Calculated properties

- orthorhombic NiGa2O4 (nickel gallate) (No. 74), (001) surface: r2SCAN meta-GGA (remark: may be polar) specific surface energy 1.84 J m⁻²
- La2Ce2O7 (Fd-3m), (331) surface: r²SCAN+rVV10 specific surface energy 1.10 J m⁻²
- Ta3Au4 (I4/mmm), (001) surface: DFT (PBEsol) specific surface energy 1.33 J m⁻²
- trigonal SrZn2F6 (No. 162), (20-21) surface: r2SCAN meta-GGA specific surface energy 0.61 J m⁻²
- LuW2Mo (P4/nmm), (001) surface: r2SCAN meta-GGA specific surface energy 0.78 J m⁻²
- orthorhombic VRu6Ir2 (No. 63), (310) surface: r2SCAN meta-GGA specific surface energy 3.00 J m⁻²
- rhombohedral Ti2B2C (No. 166), (01-18) surface: r2SCAN meta-GGA specific surface energy 3.07 J m⁻²
- Ca15Mg6Sb4As2S12 (C2/m), (001) surface: r²SCAN+rVV10 specific surface energy 0.66 J m⁻²
- Cs2CaO2 (Ibam), (121) surface: r²SCAN+rVV10 specific surface energy 0.47 J m⁻²
- tetragonal RaHgTe2 (No. 140), (001) surface: r²SCAN+rVV10 specific surface energy 0.40 J m⁻²
- AgCuAl2S4 (I-4), (101) surface: r²SCAN+rVV10 specific surface energy 0.69 J m⁻²
- cubic Ti4C3N (No. 221), (100) surface: r2SCAN meta-GGA specific surface energy 1.67 J m⁻²